Calculated properties

With GGA-PBE, we obtain for monoclinic KNaPt4Se3S3 (Cm) a ΔH_mix relative to K2Pt4Se3S3 (Cm) and Na2Pt4Se3S3 (Cm) of 4.609 meV atom⁻¹.